Crystal  Symmetry  Method  Remark  Formation energy [eV per atom]
tetragonal VCo3Zn2  P4/mmm  PET-OMat-S (machine-learned potential)  -  -0.10
CrMn2Pt  P4/mmm  r²SCAN  doubtful: it relaxed to a cell whose proportions differ from the given one's by over 8%  -0.07
RbAg2CuS2  I4/mmm  HSE06  -  -0.46
orthorhombic W2IrAg  Pmmm  rev-vdW-DF2  -  0.23
tetragonal NbVSi  P4/nmm  PBEsol+SOC  doubtful: it includes the strain energy of another functional's geometry  -0.67
tetragonal MoNi2Al  P4/mmm  WC  doubtful: it includes the strain energy of another functional's geometry  -0.34
Li2GaAlO4  I-4  LDA  -  -2.69
rhombohedral ordered Mg0.8Zn0.2Se  R3m  SevenNet-l3i5 (machine-learned potential)  -  -1.13
hexagonal CaRu2Ga3  P6/mmm  PBEsol  -  -0.34
cubic Pt2CuIn  Fm-3m  RPA@r2SCAN  -  -0.39
tetragonal MgNi2B2  I4/mmm  TM  -  -0.25
hexagonal Sc3Au2Zn3  P-62m  HSE06  -  -0.53
monoclinic GePb3C3Sn  Cm  HSE06  -  1.18
SrGeBr6  Fm-3m  r²SCAN  -  -1.15
triclinic BeZnPb2SbPAs2  P1  optPBE-vdW  -  0.01
Mg2Cd2STe3  Pmm2  r2SCAN-L  -  -0.85
rhombohedral InB4NP4  R3m  LDA  -  -0.40
rhombohedral In2Ga2Al3As7  R3m  r²SCAN  -  -0.49
GaAl3N2P2  P3m1  PBEsol  -  -0.52
monoclinic Ag2CdSnSe3S  Pm  r²SCAN  -  -0.36
tetragonal tungsten digermanide (WGe2)  I4/mmm  BEEF-vdW  -  0.13
SbGa2Al3As6  P3m1  HSE06  -  -0.36
monoclinic ordered K0.5Na0.5SbO2  C2  PBEsol  -  -1.52
tetragonal MoAg8  I4/mmm  r²SCAN  -  0.28